## Al₃P₂As in Imm2, no. 44, (010) slab, film 5.9 angstroms in thickness
TPSS results
remark: doubtful: it includes the strain energy of another functional's geometry
surface formation energy: 0.96 J/m2

## VW₂ intermetallic in Fmmm, no. 69, (001) slab, film 13.0 angstroms in thickness
PBEsol results
avg. NN distance rNN: 2.586 Å
extent of the slab's atomic coordinates along the surface normal: 10.59 Å
minimum interatomic distance: 2.557 Å

## Zn₂GeS₄ in I-42m, no. 121, (101) slab, film 14.0 angstroms in thickness
PBE results
ionization potential (IP): 6.20 eV

## 3R-RhCuO₂
PBEsol results
remark: doubtful: it includes the strain energy of another functional's geometry
E_f: -0.59 eV atom⁻¹

## nickel aluminum bismuth antimonide (Ni₈Al₄BiSb₃) in Cm, no. 8
PET-OMat-S (machine-learned potential) results
V/N: 15.1 Å³/atom

## LiGe2N3 in Cmc21, (110) surface, 14.3 Å film
HSE06+D3(BJ) results
ionization potential (IP): 6.51 eV

## ordered BiSbS₀.₅Se₂.₅ in C2/m, no. 12
PET-MAD-S 1.6+D3(BJ) (machine-learned potential) results
E_f: -0.38 eV atom⁻¹

## InGa5P3As3 in P31m, (10-10) surface, 12.0 Å film
r2SCAN results
computed energy band gap: 1.53 eV

## MoN in I4/mmm, (101) surface, 11.0 Å film
PBE results
surface formation energy: 1.93 J/m2

## corundum-type Ti₂O₃, (0001) slab, film 6.9 angstroms in thickness
SevenNet-0 (machine-learned potential) results
surface formation energy: 1.15 J/m2

## ordered In₀.₅Ga₀.₅S₀.₅Se₀.₅ in R3m, no. 160, 2D sheet, 1 ML
HSE06 results
electron affinity (EA): 4.11 eV

## Si6Ge3CSn2 in P1, neutral C-on-Ge antisite (next to 1 C), 36-atom cell, from the pure elements
PBE results
remark: doubtful: it includes the strain energy of another functional's geometry
ΔEf: 2.05 eV

## GaB2N3 in Imm2, O substituting for N (3-fold site), 1 in 15
PBEsol results
substitution energy: 0.57 eV

## wurtzite MgO, neutral interstitial Cu, 48 atoms per supercell
r2SCAN results
largest displacement of a host atom: 1.039 Å

## ordered Ga₀.₂₅Al₀.₇₅P₀.₂₅Sb₀.₂₅As₀.₅ in Pm, no. 6
r2SCAN results
mean As–neighbor distance (4 nearest neighbors): 2.478 Å
mean Sb–neighbor distance (4 nearest neighbors): 2.614 Å

## sodium manganese cobalt arsenide (Na₂MnCoAs₂) in P-4m2, no. 115
PBEsol results
remark: doubtful
unit-cell parameter a: 3.886 Å
lattice parameter c: 6.995 Å

## alpha-quartz SiO₂ in P3₂21, no. 154, (0001) slab, film 5.5 angstroms in thickness
LAK results
remark: doubtful: it includes the strain energy of another functional's geometry
surface formation energy: 2.49 J/m2
expt.: SiO2 (quartz, P3121): mean surface energy = 0.78 J/m² (powder)

## indium gallium oxide (InGaO₃) in Cm, no. 8, In-site Si (6-fold site), 1 out of 6
r2SCAN results
remark: doubtful: it includes the strain energy of another functional's geometry
substitution energy: -1.55 eV

## C40 NbSi₂ in P6₄22, no. 181, (0001) slab, film 4.4 angstroms in thickness
PBE results
density of states N(E) averaged over approximately EF ± 0.2 eV: 0.624 states/eV per atom

## Zr₂Hf₂C₃N in R-3m, no. 166, (11-20) slab, film 4.9 angstroms in thickness
PET-OMat-S (machine-learned potential) results
surface formation energy: 3.25 J/m2

## ordered LiTa₀.₅Nb₀.₅O₃ in Amm2, no. 38, (010) slab, film 6.6 angstroms in thickness
MACE-MPA-0 (machine-learned potential) results
surface formation energy: 0.25 J/m2

## NiCu2 in Fm-3m, Co substituting for Ni, 1 in 8
r2SCAN results
remark: doubtful: the moment doesn't fit the electron count, so bands are partly filled on this k-mesh
M_tot per cell: 2.857 μB
largest single-site spin moment (m_max): 1.923 μB

## Pd5Ni in P-3m1, (10-10) surface, 9.6 Å film
LDA results
density of states N(E) averaged over approximately EF ± 0.2 eV: 2.026 states/eV per atom
near-EF spin polarization: -35.45 %
largest single-site spin moment (m_max): 0.880 μB

## tin arsenide (Sn₄As₃) in R-3m, no. 166, As-site Sb (site 1 of 2), 1 out of 12
r2SCAN results
substitution energy: 0.28 eV

## vanadium molybdenum carbide (VMoC) in I-4m2, no. 119
PBEsol results
E_f: -0.26 eV atom⁻¹

## WP2 in Cmc21, (100) surface, 9.5 Å film
PW91 results
density of states N(E) averaged over approximately EF ± 0.2 eV: 0.583 states/eV per atom

## As2Te3 in C2/m, sheet, 2 layers
PBE0@PBE results
electron affinity (EA): 3.81 eV

## Ge₆SiC in P3m1, no. 156, Ge-site Sn (site 5 of 6), 1 out of 24
PBE results
unit-cell parameter a: 3.882 Å
lattice parameter c: 12.78 Å
avg. dopant–NN distance (4 neighbors): 2.540 Å
volumetric strain based on volume per atom: 1.902 %

## Cs4NaLiGa2Cl12 in R3m
r²SCAN+D3(BJ) results
electron effective mass m*: 0.86 m_0

## WSnS₂Te₂ in P3m1, no. 156
r2SCAN results
density of states N(E) averaged over approximately EF ± 0.4 eV: 0.376 states/eV per atom

## FeNi intermetallic in R-3m, no. 166, (11-20) slab, film 5.0 angstroms in thickness
LDA results
density of states N(E) averaged over approximately EF ± 0.2 eV: 1.118 states/eV per atom
near-EF spin polarization: -67.04 %
largest single-site spin moment (m_max): 3.127 μB

## ScInN2 in P4/mmm, neutral Sc vacancy, 32-atom cell
PBEsol results
mean outward NN displacement Δr around the defect: 0.147 Å
largest displacement of a host atom: 0.157 Å